Calculated properties

low-density amorphous InGaZnO4 (4.75 g/cm³), O atom (bonded to 2 In and 2 Zn; 3.84 Å from the defect) at an O vacancy (charge 0; the missing O was bonded to 2 In, 1 Ga and 1 Zn; nearest metals Zn at 1.8 Å, Ga at 1.9 Å, In at 2.6 Å, In at 2.6 Å and Ga at 3.3 Å)
functional: LAK on r2SCAN geometries
remark: such values missed their lab check; a learned potential made the glass
nuclear quadrupole coupling constant C_Q of ¹⁷O: 2.24 MHz